formula; symmetry; case; measured; theory; remark; result
trigonal In₃As₂Sb; P3m1, No. 156; (11-20) slab, 4.4 Å slab; -; MACE-MPA-0 (machine-learned potential); -; surface energy per unit area 0.35 J m⁻²
monoclinic InSbTe₃; C2/m, No. 12; -; -; PBE+D3(BJ); -; average layer spacing d_avg 9.851 angstrom
monoclinic Sc₃InGa₂N₆; Cm, No. 8; -; -; DFT-r2SCAN; -; "unit cell dimension a 16.17 angstrom; lattice constant b 3.150 angstrom; cell parameter along the c axis 5.466 angstrom"
monoclinic In₄SeS₃; Pm, No. 6; -; -; PBE0; doubtful: it includes the strain energy of another functional's geometry; mixing enthalpy with respect to Pnnm InS and Pnnm InSe 3.847 meV atom⁻¹
chalcopyrite AgGaS2; I-42d; (110) surface, 5.9 Å film; -; AM05; -; CBM depth below vacuum 4.16 eV
Bi2TeSSe; -; sheet; -; PET-OMat-S (machine-learned potential); doubtful: the cell and its end members may not have kept one structure; mixing energy relative to isostructural Bi₂Te₂Se and Bi₂S₂Se sheets 26.14 meV atom⁻¹
hcp palladium; -; (0001) slab, 6.8 Å slab; Pd (fcc, Fm-3m): mean surface energy = 2.1 J/m²; DFT-PBE; -; surface energy per unit area 1.25 J m⁻²
trigonal Ge₂As₂Te₅; P-3m1, No. 164; V_Te× center (next to 3 As), 36-site supercell; -; PBE0; doubtful; total spin magnetic moment of the cell 2 Bohr magnetons
monoclinic MnFe₃Pt₅Ni₇; P2, No. 3; -; -; DFT-PBEsol; -; "mean density of states in a window of roughly ±0.4 eV centred on E_F 0.875 states/eV per atom; spin polarization ratio near the Fermi energy -31.83 %; largest on-site spin moment 3.396 Bohr magnetons; mixing enthalpy with respect to Cmm2 Fe₄Pt₅Ni₇ and Cmm2 Mn₄Pt₅Ni₇ -5.256 meV atom⁻¹"
monoclinic Na₃LiNb₄O₁₂; C2, No. 5; -; -; MACE-MPA-0+D3(BJ) (machine-learned potential); -; bulk modulus 70 GPa
periclase (magnesia); -; (001) slab, 10.6 Å slab; MgO (rocksalt, Fm-3m): electron affinity = 0.85 eV (300 K); DFT-HSE06; -; CBM depth below vacuum 1.43 eV
K3S2O; P3; -; -; DFT-PBE; -; "density ρ 2.007 g/cc; mean nearest-neighbour distance 2.293 angstrom; unit cell dimension a 8.255 angstrom; cell parameter along the c axis 5.534 angstrom; average S nearest-neighbor distance 1.923 angstrom; average O nearest-neighbor distance 1.709 angstrom"